Calculated properties

ordered CdS₀.₂Te₀.₈ (Imm2) / DFT (LDA) / formation energy per atom -0.41 eV atom⁻¹